Computed values

* the aqueous cleavage of the Si-H bond of Si(OH)2F-H by HF, 3 further explicit waters, etchant at 1 mol/L, associative path: DLPNO-CCSD(T)/CBS//B3LYP-D4 plus ωB97M-V/SMD solvation (remark: this method missed its lab check; the change with temperature is unreliable) log10 of the per-bond transition state theory rate in s⁻¹ at 80 °C in 1 M etchant 0.2
* Pca2₁ HfO2 with 6.25% Mg on cation sites, compensated by vacancies on 3.12% of O sites, at zero stress, single quasirandom Hf30Mg2O62 supercell without domain walls, tensor axes: 1 long axis, 3 along P (P = 0 in fluorite): PBEsol (remark: not checked against measurements) piezo coefficient d33 -1.1 pm/V, piezo coefficient d31 -1.3 pm/V, piezo coefficient d32 -1.9 pm/V, piezo coefficient d15 -0.3 pm/V, piezo coefficient d24 8.6 pm/V, substrate-clamped piezoelectric response d33,f along c -2.13 pm/V
* interstitial H near the interface of pseudomorphic Si on Si0.75Ge0.25(001), 1.3 Å into the Si from interface 1, bonded to 2 Si at charge +1, bonded to 1 Si at charge -1: r2SCAN (remark: one site in one model; shallow levels aren't counted) equilibrium trap charge state with the Fermi level at Ev of Si0.75Ge0.25 1 e, stable charge state for the Fermi level at the Si0.75Ge0.25 conduction band minimum -1 e
* amorphous HfO2 with 6.7 OH per nm², C atom (bonded to H, 2 C and Mg; one of 6 alike) of intact adsorbed MgCp2, coverage 0.84 per nm²: PBEsol ΔSCF on r²SCAN+rVV10 geometries (remark: not checked against measurements; one small patch, and a learned potential made the glass; partly dissociated, with a bond stretched by over 18%) C 1s core-level shift with respect to C bound to H, 2 C and Mg in gas-phase magnesocene -1.98 eV
* Cl loss from SiCl3I* to give SiCl2I* and Cl* on the Si-terminated (210) facet of HfSi (axis convention b < c < a): rev-vdW-DF2 (remark: this method missed its lab check; it probably has a faster way to split; no saddle was found on the path) E_max(proposed path) − E(gas-phase reactant) -2.14 eV
* gaseous Ga(iBu)3: PBE0-D3(BJ) μ 0.27 D, E_HOMO -6.82 eV, calculated E_gap (HOMO-LUMO) 6.34 eV, zero-point vibrational energy 954.0 kJ mol⁻¹, standard absolute molar entropy, 298 K 578 J/(mol K), harmonic vibrational frequency of the most intense IR band 3112 1/cm
* rutile SnO2 in P42/mnm, interstitial O, charge +1, C1 but nearly C2 symmetry, atom: the defect's O, with 1 O and 2 Sn as neighbours: r2SCAN highest local vibrational mode (LVM) frequency with only this atom allowed to move 827 1/cm, second-highest vibrational wavenumber from the single-atom partial Hessian (all other atoms frozen) 445 1/cm, Einstein-oscillator wavenumber ν̃_E for one atom vibrating along its axis of smallest force constant in an otherwise rigid lattice 187 1/cm
* As2Se3 with an amorphous structure, reaction As-As + H2O → As-OH + H-As of one molecule with one As-As bond, at one 2.55 Å bond picked as typical, with the attacked As bonded to 2 Se and 1 As, and the leaving As to 2 Se and 1 As at angles of 101° and 103° to the bond: transition-state theory on r²SCAN+rVV10 (remark: not checked against measurements; a learned potential made the glass; the attacked bond doesn't fully break; no tunnelling or back reaction) base-10 logarithm of the ZPE-inclusive rate prefactor in s⁻¹ at 900 °C 12.4
* acid hydrolysis of the Si–N bond in the SiCN cluster model Si(NH2)3-NHSi(CH3)3 by aqueous H3O⁺, 3 added explicit waters, c(etchant) = 1 mol/L, along the associative path: PBE0-D3(BJ)/SMD//B3LYP-D4 (remark: this method missed its lab check; probably overstates the barrier, as another protonated group would leave first; ωB97M-V's Si-N barriers are far below those from measured etch rates) overall free-energy barrier ΔG‡ (25 °C, largest climb from the reactants or any earlier minimum) 49.0 kJ mol⁻¹, log10 of the per-bond transition state theory rate in s⁻¹ at 25 °C in 1 M etchant 4.2
* Ba-alloyed SrTiO3 perovskite with 3 Ba on the Sr sublattice per 4 formula units, lowest arrangement found, (001) film clamped to the lattice of LaNiO3, space group P4mm, pseudocubic axes a ≤ b: r²SCAN+rVV10 (remark: not checked against measurements; for one orientation of the dopants; omits the quantum motion that keeps real SrTiO3 non-polar; includes local shifts around the defects) mean Ti polar displacement ⟨ua⟩ 0.000 Å, mean Ti polar displacement along the b axis 0.000 Å, mean polar off-centring of titanium along the c axis 0.301 Å
* gas-phase dissociative ionization e⁻ + TaMeCl2 → TaCl2⁺ + CH3 + 2 e⁻: CCSD(T)//ωB97X-D3(BJ) (remark: not checked against measurements; a ground state's spin is unsure) 0 K thermochemical threshold energy 10.78 eV
* B-tantalum(V) oxide, interstitial Pt: r²SCAN with HSE06 band edges (remark: a lower state may be missing; spin-orbit coupling matters here, and is left out; less sure for a partly filled d or f shell; the host's gap is unsure) (2+/0) charge transition level above the VBM 2.74 eV, (2+/0) charge transition level below the CBM 2.00 eV
* β-Si3N4(0001) with 6.0 NH2/nm² and 6.0 NH/nm², band of the N-H stretch of hydrogen-bonded NH bonded to two Si (2 modes per cell) at the reacting site after the step N-H* + SiMe2(NMe2)2 → N-SiMe(NMe2)2* + CH4, cell area 1.5 nm²: r²SCAN+rVV10 (remark: the product may have lower forms) average bond length for the stretching mode 1.024 Å, k∥ (Cartesian, interatomic, along the bond) 36.7 eV/Å², dHB(H···N) 2.07 Å
* bare Cu(111) surface, reaction Hf(NMe2)4 → Hf(NMe2)3* + NMe2* (Hf(NMe2)4 = tetrakis(dimethylamido)hafnium) at a full inhibitor layer of 1-octanethiol (bound by OctSH → C8H17S* + ½ H2; 6.1 per nm²), less one molecule per cell,, 1.48 nm² surface unit cell, gas-phase pressure of 10 Pa: transition-state theory on r²SCAN+rVV10 (remark: not checked against measurements; a surface atom is drawn up, over an unknown barrier; from a constrained structure, not a true saddle; the final products' energy is unknown; the inhibitors move aside, over an unknown barrier; with estimated vibrations) log₁₀ of the net reaction rate per surface site (s⁻¹) at 150 °C, side reactions ignored -81.1, log₁₀ of the net reaction rate per surface site (s⁻¹) at 250 °C, side reactions ignored -66.7, log₁₀ of the net reaction rate per surface site (s⁻¹) at 350 °C, side reactions ignored -56.8
* orthorhombic zirconium oxide in Pca2_1, interstitial Al: DD-RSH-CAM (remark: a lower state may be missing; a further charge may be stable; this method missed its lab check) highest thermodynamically stable charge state 3 e, lowest stable net charge -1 e
* vacuum-separated Hf0.5Zr0.5O2 (100) slab containing 5 cation planes and constructed from the tetragonal structure (space group P42/nmc), indexing cell: 3.6 × 3.6 × 5.2 Å, cation order: alternating Hf/Zr planes, adsorbates: none: one-shot HSE06 on r²SCAN+rVV10 orbitals and geometries (remark: not checked against measurements; the k-mesh can miss a band edge) χ (bulk CBM, two-surface average) 0.90 eV
* bare Rh(111), N atom (bonded to 2 C and Hf, and to Rh of the surface; one of 3 alike) of intact adsorbed HfCp(NMe2)3, coverage 1.01 per nm²: r²SCAN ΔSCF on r²SCAN+rVV10 geometries (remark: not checked against measurements) N 1s core-level shift (CLS) referenced to N with 2 C and one Hf as bonded neighbors in the free CpHf(NMe2)3 molecule, corrected by adding the work function of the adsorbate-free surface 1.24 eV, initial-state part of the N 1s shift (relative to N bonded to 2 C and Hf in gaseous HfCp(NMe2)3, after adding the adsorbate-free surface's work function) 3.57 eV, final-state (screening) part of the N 1s shift (relative to N bonded to 2 C and Hf in gaseous HfCp(NMe2)3, after adding the adsorbate-free surface's work function) -2.33 eV
* elementary step CH3O* + * → HCHO* + H* on W(110): rev-vdW-DF2 (remark: this method missed its lab check) ETS − EIS, with the adsorbed reactant as initial state 0.85 eV
* α-aluminium oxide, interstitial C, charge +2, atom: Al with 5 O at 1.84 to 2.04 Å and 1 C at 1.98 Å, 2.0 Å from the defect: PBEsol ΔSCF on r²SCAN geometries (remark: such values missed their lab check, which had only other elements; metastable, as the same atoms form a lower defect) Al 2p BE shift vs. pristine crystal 0.31 eV
* tetragonal (P42/nmc) Hf0.5Zr0.5O2:Mg with Mg at a cation-site fraction of 3.12% and compensating V_O at an O-site fraction of 1.56%, polar-phase (111) in-plane lattice, ε∥ = +2%, this phase in its lowest-energy epitaxial orientation, single quasirandom Zr16Hf15MgO63 supercell: LDA (remark: the same calculation in r2SCAN+rVV10 missed its lab check; the tetragonal cell is distorted, and is tetragonal only on average) ΔE vs. polar Pca21 film 5.8 meV per formula unit
* reaction Ru(EtCp)(dmpd)* → Ru(CH3C(CH)CHC(CH2)CH3)(EtCp)* + H* on Ru(0001) precovered with 7.5 NH per nm², 1.59 nm² cell, dmpd: 2,4-dimethylpentadienyl: harmonic transition-state theory on RPBE//rev-vdW-DF2 (remark: may be too fast, as any rise to the separated fragments isn't counted; the reactant is unbound in this method, so this means little) log10 of the forward rate constant in s⁻¹ at 200 °C -3.2, log10 of the forward rate constant in s⁻¹ at 300 °C -0.4, log10 of the forward rate constant in s⁻¹ at 400 °C 1.6
* OH⁻ attack on a Si(OH)3-OSi(OH)F2 cluster representing SiO2 with Si–O bond rupture in aqueous medium, 3 added explicit waters, c(etchant) = 1 mol/L, along the associative path: ωB97M-V/SMD//B3LYP-D4 (remark: this method missed its lab check) Eel(reactant complex) − Eel(separated reactants) -138.0 kJ mol⁻¹, TS1 electronic energy relative to infinitely separated reactants (Si-O bond forming, 2 H transfers) -68.6 kJ mol⁻¹, electronic energy of INT (adduct) relative to infinitely separated reactants -113.8 kJ mol⁻¹, electronic energy of the second saddle point (Si-O breaking) relative to the separated-reactant asymptote -89.5 kJ mol⁻¹, electronic energy of the product complex relative to the isolated reactants -124.2 kJ mol⁻¹
* bare RuAl(110), intact adsorbed WCl5, coverage 1.00 per nm²: r²SCAN on r²SCAN+rVV10 geometries (remark: at best metastable, as a reacted form is lower) work function (WF) of the surface with the adsorbed species 5.66 eV
* isolated gold adatom at an A step on Au(111): transition-state theory on r²SCAN+rVV10 (remark: this method missed its lab check on barriers) rate constant k(25 °C) per path for descent of the step by hopping 1.8e+07 s⁻¹, rate constant k(100 °C) per path for descent of the step by hopping 1.7e+08 s⁻¹, rate constant k(250 °C) per path for descent of the step by hopping 2.1e+09 s⁻¹, rate constant k(400 °C) per path for descent of the step by hopping 8.9e+09 s⁻¹
* gas-phase dissociation AlCl2(OSiMe3) → AlCl(OSiMe3) + Cl: PBE0-D3(BJ)//ωB97X-D3(BJ) (remark: not checked against measurements) BDE(0 K) 4.90 eV
* Ni(Me-amd) adsorbed on Al/Ni-terminated NiAl(110) precovered with 12.8 Al per nm², 0.94 nm² cell, Me-amd: N,N'-dimethylacetamidinate: rev-vdW-DF2 net QTAIM charge on the adsorbate -1.67 e, Δφ on adsorption -1.06 eV, ω_max of the adsorbate (harmonic) 3068 1/cm
* amorphous multicomponent oxide with In, Ga and Zn cations in a mole ratio of 4:1:1, O atom (bonded to 1 In, 2 Ga and 1 Zn; 2.83 Å from the defect) at an O vacancy (charge 0; the missing O was bonded to 1 In, 1 Ga and 2 Zn; nearest metals Ga at 1.6 Å, In at 1.7 Å, Zn at 2.4 Å, Zn at 2.5 Å and Zn at 3.5 Å): LAK on r²SCAN geometries (remark: such values missed their lab check; a learned potential made the glass) NQCC C_Q for ¹⁷O 2.88 MHz
* Si(100)-(2×1) passivated with one H per dimer atom (two per dimer), etch step (*Si)2(*SiH)SiH + HBr(g) → (*Si)2(*SiH)SiBr + H2(g) (HBr replacing H), 1.18 nm² surface cell: HSE06-D3(BJ)//r²SCAN+rVV10 (remark: not checked against measurements) adsorption energy of the reactant in the initial state, negative when bound -0.26 eV, energy of the separated products relative to the separated reactants -0.94 eV, E(adsorbed products) − E(separated reactants) -1.01 eV, ΔE_des of the gaseous product 0.06 eV
* vapor-phase conversion of ZnCl2 and Si2H6 into ZnHCl and SiH3SiH2Cl by exchange of ligands: CCSD(T)//ωB97X-D3(BJ) (remark: not checked against measurements; its basis overbinds saddles with such heavy atoms, so the barrier is probably too low) activation enthalpy at 298 K relative to the separated reactants on the singlet surface 91.5 kJ mol⁻¹
* gas-phase dissociative electron attachment e⁻ + GeEt2 → GeEt + C2H5⁻: ωB97M-V//ωB97X-D3(BJ) (remark: not checked against measurements) 0 K thermochemical threshold energy 2.78 eV
* V_O–N complex near the a-Al2O3/a-InGaZnO4 interface, z = 1.5 Å into amorphous InGaZnO4, with z = 0 at interface 1: HSE06 (remark: one site in one model) net spin moment, q = -1 0.00 μB, nearest-neighbor distance of the N atom, to Ga, charge state -1 1.896 Å, intrinsic atomic orbital charge, N atom, q = -1 -0.93 e
* O/MoSi2(110) (atomic adlayer, tetragonal substrate, Mo/Si termination), surface cell area 1.25 nm²: r²SCAN+rVV10//rev-vdW-DF2 (remark: not checked against measurements) mean formation energy per adsorbate at 0.8 per nm², against O2(g) -3.51 eV, mean formation energy per adsorbate at 2.4 per nm², against O2(g) -3.43 eV, mean formation energy per adsorbate at 5.6 per nm², against O2(g) -3.43 eV, mean formation energy per adsorbate at 11.2 per nm², against O2(g) -3.36 eV, mean formation energy per adsorbate at 13.6 per nm², against O2(g) -3.33 eV, mean formation energy per adsorbate at 16.8 per nm², against O2(g) -3.30 eV